First-principles data

Task: estimate the r²SCAN with spin–orbit coupling result for C₁₂H₈Cl₂N₂O₅ [P1̄].
Answer: valence spin splitting 0.00 meV, valence spin splitting coefficient α 0.00 eV Å, conduction spin splitting 0.00 meV and conduction spin splitting coefficient α 0.00 eV Å

Q: What does r²SCAN with spin–orbit coupling give for CsBaCuBr₄ [P2₁/m]?
A: The valence spin splitting is 0.00 meV, the valence spin splitting coefficient α is 0.00 eV Å, the conduction spin splitting is 0.00 meV and the conduction spin splitting coefficient α is 0.00 eV Å.

Q: What does r²SCAN with spin–orbit coupling give for C₁₅H₁₅Br₂Cu₂N₃O₃ [P1̄]?
A: The valence spin splitting is 0.00 meV, the valence spin splitting coefficient α is 0.00 eV Å, the conduction spin splitting is 0.00 meV and the conduction spin splitting coefficient α is 0.00 eV Å.

Q: What does r²SCAN with spin–orbit coupling give for NaAcF₄ [P4/mmm]?
A: The valence spin splitting is 0.00 meV, the valence spin splitting coefficient α is 0.00 eV Å, the conduction spin splitting is 0.00 meV and the conduction spin splitting coefficient α is 0.00 eV Å.

Task: estimate the r²SCAN with spin–orbit coupling result for KHf₂(AsO₄)₃ [R3̄c].
Answer: valence spin splitting 0.00 meV, valence spin splitting coefficient α 0.00 eV Å, conduction spin splitting 0.00 meV and conduction spin splitting coefficient α 0.00 eV Å

Q: What does r²SCAN with spin–orbit coupling give for C₂H₅Cl [P2₁/c]?
A: The valence spin splitting is 0.00 meV, the valence spin splitting coefficient α is 0.00 eV Å, the conduction spin splitting is 0.00 meV and the conduction spin splitting coefficient α is 0.00 eV Å.

Task: estimate the r²SCAN with spin–orbit coupling result for AcInO3 [Pnma].
Answer: valence spin splitting 0.00 meV, valence spin splitting coefficient α 0.00 eV Å, conduction spin splitting 0.00 meV and conduction spin splitting coefficient α 0.00 eV Å

Q: What does r²SCAN with spin–orbit coupling give for Tl₂V₈O₂₁ [C2/m]?
A: The valence spin splitting is 0.00 meV, the valence spin splitting coefficient α is 0.00 eV Å, the conduction spin splitting is 0.00 meV and the conduction spin splitting coefficient α is 0.00 eV Å.

Q: What does r²SCAN with spin–orbit coupling give for CsCuSnF₆ [P312]?
A: The valence spin splitting is 3 meV and the conduction spin splitting is 0.00 meV.

Task: estimate the r²SCAN with spin–orbit coupling result for zirconium(II) iodide [Pmn2₁].
Answer: valence spin splitting 14 meV and conduction spin splitting 6 meV

Task: estimate the r²SCAN with spin–orbit coupling result for KNF₆ [R3̄m].
Answer: valence spin splitting 0.00 meV, valence spin splitting coefficient α 0.00 eV Å, conduction spin splitting 0.00 meV and conduction spin splitting coefficient α 0.00 eV Å

Task: estimate the r²SCAN with spin–orbit coupling result for ZnHf(SO4)3 [R3c].
Answer: valence spin splitting 4 meV and conduction spin splitting 0.00 meV

Task: estimate the r²SCAN with spin–orbit coupling result for K₃InAs₂ [Ibam].
Answer: valence spin splitting 0.00 meV, valence spin splitting coefficient α 0.00 eV Å, conduction spin splitting 0.00 meV and conduction spin splitting coefficient α 0.00 eV Å

Q: What does r²SCAN with spin–orbit coupling give for RaSr₄Cl₁₀ [R3̄m]?
A: The valence spin splitting is 0.00 meV, the valence spin splitting coefficient α is 0.00 eV Å, the conduction spin splitting is 0.00 meV and the conduction spin splitting coefficient α is 0.00 eV Å.

Q: What does r²SCAN with spin–orbit coupling give for Ra₃In₂UO₉ [P3̄m1]?
A: The valence spin splitting is 0.00 meV, the valence spin splitting coefficient α is 0.00 eV Å, the conduction spin splitting is 0.00 meV and the conduction spin splitting coefficient α is 0.00 eV Å.

Q: What does r²SCAN with spin–orbit coupling give for AgSbSO2F6 [P21/c]?
A: The valence spin splitting is 0.00 meV, the valence spin splitting coefficient α is 0.00 eV Å, the conduction spin splitting is 0.00 meV and the conduction spin splitting coefficient α is 0.00 eV Å.